Formula & Symmetry & Functional & Result \\
\hline
ScNi2 & Fd-3m & revPBE & spin magnetic moment μ_S on the scandium atom 0.00 μ_B; spin magnetic moment μ_S on the nickel atom 0.00 μ_B \\
Co2Sc & Fd-3m, No. 227 & HSEsol & spin magnetic moment μ_S on the scandium atom 0.40 μ_B; spin magnetic moment μ_S on the cobalt atom 1.89 μ_B \\